Computed values

non-crystalline InGaZnO4, O atom (neighbours In at 2.11 Å (which has 5 O), In at 2.12 Å (5 O), In at 2.13 Å (5 O); 2.81 Å from the defect) at an O vacancy (charge 0; the missing O was bonded to 1 In, 1 Ga and 1 Zn; nearest metals Ga at 1.7 Å, Zn at 1.8 Å, In at 2.4 Å, Zn at 3.2 Å and In at 3.4 Å), spectral broadening 1 eV, measured ZnO peak used as the energy calibration standard by LAK with a full core hole on r²SCAN geometries (remark: such values missed their lab check; a learned potential made the glass) -> oxygen K-edge XAS onset (0.25 Mb cross-section threshold) 531.22 eV, centroid energy of the O K-edge absorption spectrum between 528 and 548 eV 538.28 eV, energy position of peak 1 of 3 in the O K-edge X-ray absorption near-edge structure 532.7 eV, position of the 2nd of 3 oxygen K-edge absorption peaks 539.5 eV, hν at O K-edge XAS peak 3 of 3 544.2 eV
Te-doped antipolar orthorhombic Pbca HfO2 with 6.25% of the cation sites occupied by Te, σ = 0, single SQS configuration, Hf30Te2O64 by DFT-PBEsol (remark: not checked against measurements) -> short lattice constant of the pseudocubic cell 5.009 Å, pseudocubic lattice parameter b_pc, with a_pc ≤ b_pc ≤ c_pc 5.067 Å, length of the longest pseudocubic cell edge 5.233 Å
P21/c ZrO2 with 18.8% of the cations replaced by Bi, charge-balanced by O vacancies at 4.69% site concentration, σ = 0, single SQS configuration, Zr26Bi6O61 by r²SCAN+rVV10 (remark: not checked against measurements) -> short lattice constant of the pseudocubic cell 5.208 Å, pseudocubic lattice parameter b_pc, with a_pc ≤ b_pc ≤ c_pc 5.299 Å, length of the longest pseudocubic cell edge 5.350 Å
clean (0001) facet of Co, reaction Ru(EtCp)2 → Ru(EtCp)* + EtCp* (Ru(EtCp)2 = bis(ethylcyclopentadienyl)ruthenium) at a full inhibitor layer of acetic acid (bound by AcOH → C2H3O2* + ½ H2; 6.8 per nm²), simulation cell cross-section 1.47 nm² by r²SCAN+rVV10 (remark: not checked against measurements; a structure isn't fully relaxed; a surface atom is drawn up, over an unknown barrier; from a constrained structure, not a true saddle) -> apparent activation energy relative to the separated reactants 4.88 eV, E_a from the adsorbed state 5.37 eV, ΔE_TS, inhibited minus uninhibited surface, each at its best site 5.49 eV
*BH2Cl → *BHCl + *H over W(110) by harmonic transition-state theory on r²SCAN+rVV10//rev-vdW-DF2 (remark: the same calculation in rev-vdW-DF2 missed its lab check on barriers) -> lg(k_fwd/s⁻¹) at 200 °C 9.7, lg(k_fwd/s⁻¹) at 300 °C 10.5, lg(k_fwd/s⁻¹) at 400 °C 11.0, common logarithm of the rate constant of the back reaction in s⁻¹ per site, at 300 °C and unit coverages 7.4, log10 of the reaction probability per gas-surface collision at 300 °C 0.0
Si(110), with one F on each top Si atom, etch step (*Si)(*SiF)2SiF + H2O(g) → (*Si)(*SiF)SiF(OH) + *SiHF (H2O breaking the Si-Si chain bond), 1.25 nm² cell by r²SCAN+rVV10 -> ZPE correction to E_a (adsorbed state → TS) -0.15 eV, vibrational zero-point correction to the saddle-point energy relative to the infinitely separated reactants -0.08 eV, zero-point energy correction to the adsorption energy prior to reaction 0.07 eV, change in zero-point energy from the separated reactants to the product 0.03 eV
Hf in place of one Si atom in the top plane of the Si-terminated IrSi(011) surface, axes b < a < c by rev-vdW-DF2 (remark: this method missed its lab check on pure metals; reference state: a whole plane shifted sideways, so it may depend on the slab's size) -> energy change on moving the impurity to this site from an equivalent site 4.5 Å below the surface -0.28 eV
zincite (zinc monoxide), vacancy-assisted diffusion of substitutional gallium on zinc sites, path: the lowest for long-range travel within one plane, charge -1 by DFT-HSE06 (remark: a rival form or path lies close; not checked against measurements) -> lowest eigenvalue of the saddle-point elastic dipole tensor relative to the orientation-averaged ground state (positive for lattice expansion) -11.8 eV, ΔP_2 (ΔP_1 ≤ ΔP_2 ≤ ΔP_3), principal values of the saddle-point elastic dipole minus the orientation-averaged ground-state dipole, positive = expansive -4.9 eV, highest principal value of the activation elastic dipole tensor (saddle point minus orientation-averaged ground state, positive for expansion) -0.8 eV
the gas-phase dissociation Rh(acac)(CO) → Rh(acac) + CO, acac: acetylacetonato by r²SCAN-D4//ωB97X-D3(BJ) (remark: not checked against measurements; a ground state's spin is unsure) -> bond dissociation energy (BDE) at 0 K 2.70 eV
acetylacetonate dissociation into CH3C(O)CC(CH3)O and H on the Al/Rh-terminated (110) surface of RhAl, acac: acetylacetonate by rev-vdW-DF2 (remark: not checked against measurements) -> energy change of the surface reaction, each species adsorbed on its own -0.16 eV
gaseous TiCpCl3, 10 Pa in a N2 background of 100 Pa by unimolecular rate theory on CCSD(T)//PBE0-D3(BJ) (remark: the same calculation in ωB97M-V missed its lab check on main-group rates) -> log10 of an upper bound on the total one-step unimolecular decomposition rate in s⁻¹ at 100 °C -26.4, log10 of an upper bound on the total one-step unimolecular decomposition rate in s⁻¹ at 200 °C -16.8, log10 of an upper bound on the total one-step unimolecular decomposition rate in s⁻¹ at 300 °C -10.5, log10 of an upper bound on the total one-step unimolecular decomposition rate in s⁻¹ at 400 °C -6.1, lower bound on decomposition temperature T_dec, defined by a total one-step unimolecular rate of 0.01 s⁻¹ 530 °C
gas-phase dissociative electron attachment e⁻ + PhNO2 → Ph + NO2⁻, parent molecule: nitrobenzene by r²SCAN-D4//ωB97X-D3(BJ) (remark: not checked against measurements) -> thermochemical reaction threshold ΔE(0 K) 0.93 eV
α-aluminum(III) oxide (space group #167), phosphorus interstitial defect (P(i)) by DFT-r2SCAN -> shortest P–O bond length, q = +5 1.62 Å, shortest P–O bond length, q = +4 1.59 Å, shortest P–O bond length, q = +3 1.59 Å, shortest P–O bond length, q = +1 1.78 Å, shortest P–O bond length, q = -1 1.63 Å, shortest P–Al bond length, q = -3 2.12 Å
fluorinated m-HfO2(-111) (18.3 F/nm²) with adsorbed F2, coverage 0.76 per nm², reacted: split into 2 × F (on Hf), 1 F-F bond opened by RPBE-D3//r²SCAN+rVV10 (remark: not checked against measurements; the surface is metastable, as it has a lower form; other products may be lower) -> reactive adsorption energy from the gas (negative if exothermic) -3.64 eV
beta-trisilicon tetranitride, complex of an oxygen dopant on a nitrogen site and an oxygen interstitial defect (O(N)–O(i)), charge -1, on the N site with 3 Si at 1.73 Å, atom: O with 2 Si at 1.61 to 1.93 Å, part of the defect by HSE06 ΔSCF on r²SCAN geometries (remark: such values missed their lab check) -> O 1s core-level binding energy shift relative to substitutional O on the N site in charge state +1 -4.88 eV
β-Ga2O3 (C2/m) with Ge on 4.17% of the Ga sites (1.6×10²¹ cm⁻³), periodic array of neutral dopants, site beside 4 O, at the undoped r2SCAN lattice, site symmetry m, no spin-orbit coupling by DFT-r2SCAN (remark: not checked against measurements; another form is close in energy, and other methods may prefer it) -> impurity potential seen by electrons 1.21 eV from E_C at a crystal momentum transfer of 0.67 Å⁻¹ (rms matrix element × V_cell) 66 eV Å³
SiClI2* → SiI2* + Cl* on the Si-terminated TaSi2(10-12) surface by r²SCAN+rVV10//rev-vdW-DF2 (remark: the same calculation in rev-vdW-DF2 missed its lab check) -> forward activation barrier from the adsorbed reactant 0.37 eV
In-Ga-Zn oxide (amorphous, 5:1:6 metal atomic ratio), In atom (bonded to 5 O; 3.23 Å from the defect) at an O vacancy holding two H (charge +2; as one H on metal and a hydroxyl; the missing O was bonded to 1 In, 1 Ga and 1 Zn; nearest metals Zn at 1.7 Å, Ga at 2.0 Å, In at 2.8 Å, Zn at 3.3 Å and Zn at 3.3 Å) by DFT-r2SCAN (remark: not checked against measurements; a learned potential made the glass; without the cell's charged background, about 0.2 eV higher per unit of positive charge; with the core hole its sign may differ) -> In 1s XPS binding energy shift (initial-state approximation) referenced to the mean of all In sites in the defect-free film 0.14 eV, ΔE_B(In 1s, initial state) with respect to the same site in the defect-free cell 0.12 eV
H-passivated diamond(111) with a single H on each top-layer C, band of the symmetric C-H stretch of CH3 bonded to Si (3 modes per cell) at the reacting site after the step C-H* + SiMe3(NMe2) → C-SiMe3* + HNMe2, supercell cross-section 0.9 nm² by rev-vdW-DF2 (remark: the product may have lower forms) -> mean bond distance of the stretching bonds 1.104 Å
gaseous Mo(O)Et, name: ethyloxomolybdenum by B2GP-PLYP-D3(BJ)//ωB97X-D3(BJ) (remark: not checked against measurements; a ground state's spin is unsure) -> IP_ad (cation rearranges during geometry optimization) 7.05 eV
Ru(0001), with a quarter layer of O in hcp hollows (2×2), N atom (bonded to 2 C and Zr, and to Ru of the surface) of intact adsorbed ZrCp(NMe2)3, coverage 0.99 per nm² by r²SCAN on r²SCAN+rVV10 geometries -> Bader charge on N in the ground state -1.15 e, QTAIM charge of N in the presence of the core hole, including the hole's charge -1.17 e, change in adsorbate Bader electron population from the ground state to the core-hole state (overestimates electron transfer) 0.62
atomic F adsorbed on Ge(111), with one H on each top Ge atom, coverage 0.80 per nm² by r²SCAN+rVV10 (remark: not checked against measurements; a self-trapped state could be lower; the gap nearly closes, so it's sensitive to the cell and method; at best metastable, as a reacted form is lower in r2SCAN+rVV10) -> E_ads (negative for stable adsorption) -2.88 eV, adsorption energy relative to ½ F2 -2.02 eV
O adlayer on the Si-terminated t-WSi2(112) surface, cell cross-section 1.24 nm^2 by optB88-vdW//rev-vdW-DF2 (remark: not checked against measurements; lies above a mixture of thinner and denser layers in rev-vdW-DF2) -> mean formation energy per adsorbate at 2.4 per nm², against O2(g) -3.57 eV, mean formation energy per adsorbate at 4.8 per nm², against O2(g) -3.67 eV
In-Ga-Zn oxide (amorphous, 1:4:1 metal atomic ratio), Ga atom (bonded to 5 O; 2.38 Å from the defect) at interstitial H (charge -1; as a hydroxyl; nearest metals Ga at 2.4 Å, Ga at 2.4 Å, Ga at 2.4 Å, Ga at 2.5 Å and Ga at 2.8 Å) by DFT-r2SCAN (remark: such values missed their lab check; a learned potential made the glass; it may ionize in a larger cell; metals trap two of the electrons, and in HSE06 such forms are almost never as stable as charge +1) -> ⁷¹Ga NMR quadrupolar coupling parameter C_Q 20.8 MHz, asymmetry parameter η of the electric field gradient tensor 0.28